DFT results

With DFT (PBEsol), we obtain for wurtzite GaN with 33.3% Y on the cation sublattice ((0001) monodomain film, in-plane biaxial strain +3%, a single quasi-random Ga32Y16N48 configuration) (remark: not checked against measurements) a piezoelectric coefficient e33 of 2.33 C/m², a piezoelectric coefficient e31 of -0.46 C/m², a piezoelectric coefficient e15 of -0.16 C/m² and a clamped-film piezoelectric coefficient e31,f of -1.73 C/m².
Calculations on polar orthorhombic Pca2₁ Hf0.5Zr0.5O2 with Si on an Hf site paired with a vacant O site at the 180° domain wall on (010) (Pbca-like wall with tetragonal mode reversed and polar layers in registry, layered cation order along c, q = 0, defect pair at (0, 0, 0) and (0.25, -0.25, -0.25) in the nonpolar parent cell, 3-fold coordinated O site, one pair per 53 Å² of wall, wall motion with O passing through the cation plane) with LDA on r2SCAN+rVV10 geometries (remark: not checked against measurements; the defect partly reverses its neighbours; a lower path may be missing; an upper bound) yield a migration barrier for the domain-wall step through the defect, easier direction of 0.347 eV, a ΔE‡ of the domain-wall step through the defect, harder direction of 0.786 eV, an overall migration barrier of the domain wall past the defect in the easier direction of 1.466 eV and an overall migration barrier of the domain wall past the defect in the harder direction of 1.487 eV.
With optB88-vdW//rev-vdW-DF2, we obtain for the loss of one H atom from adsorbed CH3C(O)CC(CH2)O to the Mo(110) surface, leaving CH3C(O)CC(CH)O* and H* (remark: the same calculation in rev-vdW-DF2 missed its lab check) a transition-state energy relative to the adsorbed reactant of 0.99 eV.
With PBE0-D3(BJ)/SMD//B3LYP-D4 with no outer waters, we obtain for the aqueous conversion of [Zr(CO3)(OH)2(H2O)3] (pentagonal bipyramidal, singlet, ligand bound by 2 O) to [Zr(HCO3)(OH)3(H2O)2] (octahedral, singlet, ligand bound by 1 O, protonated at O) (balanced by liquid water; ligand, in any protonation state: carbonate) (remark: not checked against measurements) a ΔG° at 25 °C of -0.8 kJ mol⁻¹.
Calculations on an O atom (bonded to 1 In, 1 Ga and 1 Zn; 2.73 Å from the defect) at an O vacancy holding one H (charge +1; as H on metal; the missing O was bonded to 3 In and 1 Ga; nearest metals Ga at 1.9 Å, In at 2.2 Å, In at 2.4 Å, In at 2.6 Å and Zn at 3.3 Å) in low-density non-crystalline InGaZnO4 (mass density 5.53 g/cm³) with LAK on r2SCAN geometries (remark: such values missed their lab check; a learned potential made the glass; includes a lasting rearrangement of the glass) yield an electric quadrupole coupling constant C_Q of the O-17 nucleus of 4.78 MHz.
Calculations on wurtzite GaN with In on 8.33% of the cation sites (stress-free, one quasi-random Ga44In4N48 cell, uniform polarization reversal through the layered hexagonal structure) with HSE06 on r2SCAN+rVV10 geometries yield a calculated band gap (at the transition state) of 2.52 eV.
With DFT (PBEsol), we obtain for MoSi2 (I4/mmm, no. 139) (C11b, tension ∥ [101], all other σ_ij = 0) (remark: the same calculation in r2SCAN missed its lab check; in r2SCAN an instability sets in before the peak) a tensile σ_ideal (first true-stress peak) of 36.4 GPa.
Calculations on the etch step (*N)SiF3 + HF(g) + NH3(g) → *NH + NH3(g) + SiF4(g) (HF breaking the last Si-N back bond, with NH3 as the proton's relay; once the site has reacted with 2 HF) on β-Si3N4(0001) with 6.0 × 10¹⁴ OH/cm² and 6.0 × 10¹⁴ NH/cm² (computational cell spanning 1.50 nm² in the surface plane) with HSE06-D3(BJ)//r2SCAN+rVV10 (remark: not checked against measurements; a lower adsorbed state, with the proton already passed, may exist; a proton is already shared or passed in the adsorbed state; the surface is metastable, as it has a lower form) yield a coadsorption energy E_coads of both reactant molecules (negative = bound) of -1.52 eV.
Calculations on the complexation reaction [Ce(H2O)8]³⁺ + C4H4O6²⁻ = [Ce(C4H4O6)(H2O)6]⁺ + 2 H2O in water (ligand, in any protonation state: L-tartrate) with r2SCAN-D4/SMD//B3LYP-D4 with 12 explicit outer waters (remark: the same calculation in ωB97M-V/SMD missed its lab check; the method's mean absolute error on like measurements is 1.9 log units; Ce's f orbital was held fixed, which can move it by several kJ/mol) yield a binding constant expressed as log10 K at 25 °C of 4.8.
Calculations on Al_3 cluster on the clean MgO(100) surface (lowest-energy geometry found, no chemical reaction with the support) with DFT (PBEsol) (remark: the same calculation in r2SCAN+rVV10 missed its lab check) yield a per-atom dissociation energy of the supported cluster into isolated adatoms of 0.92 eV, an energy cost of splitting off one atom as an isolated adatom of 1.37 eV, an energy per metal atom referenced to the bulk phase of the metal of 1.49 eV and an average binding energy per atom of the supported cluster, free-atom reference (positive = bound) of 2.32 eV.
Calculations on aqueous [MoOF2(OH)3]²⁻ (octahedral, doublet) with ωB97M-V/SMD//B3LYP-D4 with no outer waters yield a smallest Mo–F Wiberg bond index (WBI) of 0.34, a largest Mo–F Wiberg bond order of 0.43, a Mo–oxo Wiberg bond index of 1.76, a smallest Mo–O(hydroxide) Wiberg bond index (WBI) of 0.55 and a largest Mo–hydroxide Wiberg bond order of 0.64.
With r2SCAN on r2SCAN+rVV10 geometries, we obtain for a surface In atom (bonded to 3 P, and to Br of the adsorbate; 0.2 Å below the adsorbate-free surface's top heavy atom) beside reacted HBr (split into Br (on In) and H (on P)) on clean (110)-oriented InP surface (θ = 0.68 nm⁻²) (remark: other products may be lower) an initial-state Bader charge of In (no core hole) of 1.02 e and a Bader atomic charge q(In) in the core-hole final state, hole charge counted of 1.18 e.
With rev-vdW-DF2, we obtain for the reaction 3/2 Ir(s) + O3(g) → 3/2 IrO2(s) (remark: not checked against measurements) a reaction energy (electronic) of -5.52 eV, a Δ_rG at 200 °C, p_i = 1 bar for every gas of -4.38 eV, a Δ_rG at 300 °C, p_i = 1 bar for every gas of -4.16 eV and a Δ_rG at 400 °C, p_i = 1 bar for every gas of -3.93 eV.
Calculations on Al_In with added H near the a-Al2O3/a-In3GaZn2O8 interface (6.6 Å into the a-In3GaZn2O8 from interface 1) with r2SCAN meta-GGA (remark: one site in one model; not checked against measurements) yield a binding energy of H relative to interstitial H at 5.3 Å into the amorphous In3GaZn2O8, positive for bound, E_F at the a-In3GaZn2O8 VBM of -0.25 eV, a H binding energy relative to interstitial H 5.3 Å into a-In3GaZn2O8, positive if bound, E_F at midgap of a-In3GaZn2O8 of -0.25 eV and a binding energy relative to interstitial H 5.3 Å into amorphous In3GaZn2O8, bound positive, Fermi level at the amorphous In3GaZn2O8 conduction band edge of -0.25 eV.
With r2SCAN meta-GGA, we obtain for Si solute at the Σ3 (112)[1-10] STGB in fcc Ir (0.72 nm² per solute atom) (remark: only its sign was checked against measurements) a Rice-Wang embrittlement energy per solute atom, signed negative for embrittlers and positive for cohesion enhancers, solute at its lowest-energy site on either fracture surface of -1.32 eV and a Δ(2γ_int), solute at its most stable site on either fracture surface of -0.29 J/m².
With optB88-vdW//rev-vdW-DF2, we obtain for the decomposition CNH* → CN* + H* over Al-terminated γ-TiAl(110) (remark: the same calculation in rev-vdW-DF2 missed its lab check) a transition-state energy relative to the adsorbed reactant of 1.00 eV.